Computed values

Np2MnN3 in No. 71; DFT-r2SCAN; color coordinate L* 66; CIELAB a* 1; color parameter b* 1; CIELAB chroma C* 1
MgNi5As2 in Immm; DFT-r2SCAN; color coordinate L* 80; CIELAB a* 0.00; color parameter b* 8; CIELAB chroma C* 8
Ga2ZnTi3 in No. 123; DFT-r2SCAN; color coordinate L* 75; CIELAB a* 0.00; color parameter b* -1; CIELAB chroma C* 1
PdAsS in No. 198; DFT-r2SCAN; color coordinate L* 69; CIELAB a* 8; color parameter b* -6; CIELAB chroma C* 10
In3Zr10Sb3 in No. 189; DFT-r2SCAN; color coordinate L* 78; CIELAB a* -5; color parameter b* 10; CIELAB chroma C* 11
Ca3Ni4Sn4 in I-43m; DFT-r2SCAN; color coordinate L* 74; CIELAB a* 2; color parameter b* -1; CIELAB chroma C* 3
PtCa3Ba in No. 31; r²SCAN+rVV10; color coordinate L* 82; CIELAB a* -1; color parameter b* 9; CIELAB chroma C* 9
Pt3Pa2Li in No. 12; DFT-r2SCAN; color coordinate L* 76; CIELAB a* 1; color parameter b* 3; CIELAB chroma C* 3